[PBEsol] Be₃Na₂S₄ in P6̄m2, -1.2% (0001) biaxial strain: CBM effective mass = 0.55 m₀